Calculated properties

We ran detailed balance with unit sticking on optB88-vdW//rev-vdW-DF2 on chd adsorbed on Si/Ti-terminated Ti5Si3(0001) (chd: 1,3-cyclohexadiene) (remark: the same calculation in rev-vdW-DF2 missed its lab check on binding energies; the program warned about an electronic state) and found that its base-10 logarithm of the desorption rate constant in s⁻¹ at 200 °C is -6.8, its base-10 logarithm of the desorption rate constant in s⁻¹ at 300 °C is -2.4 and its base-10 logarithm of the desorption rate constant in s⁻¹ at 400 °C is 0.7.
We ran detailed balance with unit sticking on rev-vdW-DF2 on surface-bound CO on aluminum-terminated NiAl(100) (remark: this method missed its lab check on binding energies) and found that its base-10 logarithm of the desorption rate constant in s⁻¹ at 200 °C is -2.1, its base-10 logarithm of the desorption rate constant in s⁻¹ at 300 °C is 1.2 and its base-10 logarithm of the desorption rate constant in s⁻¹ at 400 °C is 3.5.
When surface-bound AlHF₂ on aluminum-terminated Ni₂Al₃(101̄1) is calculated with detailed balance with unit sticking on RPBE//rev-vdW-DF2 (remark: the same calculation in rev-vdW-DF2 missed its lab check on binding energies), the base-10 logarithm of the desorption rate constant in s⁻¹ at 200 °C is -1.4, the base-10 logarithm of the desorption rate constant in s⁻¹ at 300 °C is 1.8 and the base-10 logarithm of the desorption rate constant in s⁻¹ at 400 °C is 4.1.
We ran detailed balance with unit sticking on rev-vdW-DF2 on Al(CH₃CH(CH₂)CH₃)F₂ on an Al-terminated D0₂₃-ZrAl₃(110) slab (remark: this method missed its lab check on binding energies) and found that its base-10 logarithm of the desorption rate constant in s⁻¹ at 200 °C is -4.4, its base-10 logarithm of the desorption rate constant in s⁻¹ at 300 °C is -0.5 and its base-10 logarithm of the desorption rate constant in s⁻¹ at 400 °C is 2.2.
We ran detailed balance with unit sticking on r2SCAN+rVV10//rev-vdW-DF2 on cyclo[CH₂CH₂CH₂CH₂CH₂CH₂] adsorbed on Si/Ti-terminated C54-TiSi₂(131) (axes a < b < c) (remark: the same calculation in rev-vdW-DF2 missed its lab check on binding energies) and found that its base-10 logarithm of the desorption rate constant in s⁻¹ at 200 °C is 7.1, its base-10 logarithm of the desorption rate constant in s⁻¹ at 300 °C is 8.6 and its base-10 logarithm of the desorption rate constant in s⁻¹ at 400 °C is 9.6.
We ran detailed balance with unit sticking on r2SCAN+rVV10//rev-vdW-DF2 on BF₃* on Ir(100) (remark: the same calculation in rev-vdW-DF2 missed its lab check on binding energies) and found that its base-10 logarithm of the desorption rate constant in s⁻¹ at 200 °C is 11.7, its base-10 logarithm of the desorption rate constant in s⁻¹ at 300 °C is 12.1 and its base-10 logarithm of the desorption rate constant in s⁻¹ at 400 °C is 12.3.
When AlH₃ adsorbed on Al/Cu-terminated θ-CuAl₂(101) is calculated with detailed balance with unit sticking on optB88-vdW//rev-vdW-DF2 (remark: the same calculation in rev-vdW-DF2 missed its lab check on binding energies), the base-10 logarithm of the desorption rate constant in s⁻¹ at 200 °C is 0.7, the base-10 logarithm of the desorption rate constant in s⁻¹ at 300 °C is 3.4 and the base-10 logarithm of the desorption rate constant in s⁻¹ at 400 °C is 5.3.
When CH₂NCCH on Al/Cu-terminated η2-CuAl(001) (axis setting b < c < a) is calculated with detailed balance with unit sticking on optB88-vdW//rev-vdW-DF2 (remark: the same calculation in rev-vdW-DF2 missed its lab check on binding energies), the base-10 logarithm of the desorption rate constant in s⁻¹ at 200 °C is -18.9, the base-10 logarithm of the desorption rate constant in s⁻¹ at 300 °C is -12.3 and the base-10 logarithm of the desorption rate constant in s⁻¹ at 400 °C is -7.7.
We ran detailed balance with unit sticking on optB88-vdW//rev-vdW-DF2 on CH₃CH(CH₃)CH₃ on the mixed aluminum/ruthenium-terminated RuAl (110) surface (remark: the same calculation in rev-vdW-DF2 missed its lab check on binding energies) and found that its base-10 logarithm of the desorption rate constant in s⁻¹ at 200 °C is 8.9, its base-10 logarithm of the desorption rate constant in s⁻¹ at 300 °C is 10.0 and its base-10 logarithm of the desorption rate constant in s⁻¹ at 400 °C is 10.7.
When CH₃Cl(ads) on the mixed Mo–Si termination of tetragonal MoSi₂(110) is calculated with detailed balance with unit sticking on r2SCAN+rVV10//rev-vdW-DF2 (remark: the same calculation in rev-vdW-DF2 missed its lab check on binding energies), the base-10 logarithm of the desorption rate constant in s⁻¹ at 200 °C is 7.5, the base-10 logarithm of the desorption rate constant in s⁻¹ at 300 °C is 8.8 and the base-10 logarithm of the desorption rate constant in s⁻¹ at 400 °C is 9.7.
We ran detailed balance with unit sticking on r2SCAN+rVV10//rev-vdW-DF2 on BH2I adsorbed on Mo(111) (remark: the same calculation in rev-vdW-DF2 missed its lab check on binding energies; some starts fell apart, so it may be short-lived) and found that its base-10 logarithm of the desorption rate constant in s⁻¹ at 200 °C is 8.3, its base-10 logarithm of the desorption rate constant in s⁻¹ at 300 °C is 9.4 and its base-10 logarithm of the desorption rate constant in s⁻¹ at 400 °C is 10.2.
We ran detailed balance with unit sticking on rev-vdW-DF2 on SiI₃N(CH₃)₂ on Si-terminated HfSi(210) (b < c < a setting) (remark: this method missed its lab check on binding energies; an adsorbate has partly split; some starts fell apart, so it may be short-lived) and found that its base-10 logarithm of the desorption rate constant in s⁻¹ at 200 °C is -8.5, its base-10 logarithm of the desorption rate constant in s⁻¹ at 300 °C is -4.0 and its base-10 logarithm of the desorption rate constant in s⁻¹ at 400 °C is -0.9.